First-principles data

Calculations on a substitutional Cd impurity at the B site (Cd_B) in ZrB₂ in P6/mmm, #191 with PBEsol on r2SCAN geometries (remark: not checked against measurements; may not be converged with the cell's size) yield a dissolution energy of Cd with elemental bulk Cd and B as reference states of 6.25 eV.

Calculations on Br trapped at a vacancy of Ni in Ni3Al in Pm-3m (Br next to 8 Ni and 4 Al, including the vacancy's formation, Br taken from HBr with release of H2, removed Ni referred to the pure element) with PBEsol on rescaled r2SCAN geometries (remark: not checked against measurements; run without spin, though r2SCAN would give the crystal moments) yield a solution energy without ZPE correction of 2.81 eV and an energy of solution corrected for zero-point vibrations using r2SCAN frequencies of 2.80 eV.

With r2SCAN on r2SCAN+rVV10 geometries, we obtain for one H2 molecule in vitreous Y₂O₃ (lowest-energy site in one cell, centered 1.55 Å from the nearest atom of the pristine glass, shortest contact H–O 2.40 Å) (remark: not checked against measurements; a learned potential made the glass; bonds of the glass change; for the intact gas, which may also react with the glass) a dissolution energy (referenced to the free gas, negative if favorable) of 0.37 eV.

With PBEsol on rescaled r2SCAN geometries, we obtain for a N interstitial defect (Nᵢ) in WSi₂ in I4/mmm, #139 (most stable position, N coordination: 2 Si + 2 W, N source: N₂(g)) (remark: not checked against measurements) a solution energy without ZPE correction of 2.71 eV and an energy of solution corrected for zero-point vibrations using r2SCAN frequencies of 2.76 eV.

Calculations on a substitutional vanadium impurity at the Si site in Mo₃Si in Pm3̄n, #223 (Δμ_i ≤ 0 and vacancy E_f ≥ 0 as the only bounds on the rich limits, no limits from other compounds) with RPBE on r2SCAN geometries (remark: not checked against measurements) yield a defect formation energy of dissolved V, Mo-rich chemical potentials, bulk V reference of 0.17 eV and a defect formation energy of dissolved V, Si-rich chemical potentials, bulk V reference of 1.39 eV.

With PBEsol on r2SCAN geometries, we obtain for a substitutional W impurity at the Rh site (W_Rh) in RhSi in Pnma, #62 (remark: not checked against measurements) a dissolution energy of W with elemental bulk W and Rh as reference states of 2.44 eV.

With RPBE on r2SCAN geometries, we obtain for an extra Au atom in amorphous W39Si23N38 (relaxed from the largest voids, mean over sites) (remark: not checked against measurements; a learned potential made the glass; the glass settled further at some sites) an incorporation energy with respect to bulk Au of 0.77 eV.

With RPBE on r2SCAN geometries, we obtain for a Fe interstitial defect (Feᵢ) in AlTi₂N in P6₃/mmc, #194 (remark: not checked against measurements) an E_sol(Fe) vs. bulk Fe of 1.91 eV.